Calculated properties

formula  symmetry  method  E_form [eV per atom]
Mg₂YTaO₆  P4/mmm, #123  DFT-r2SCAN  -2.47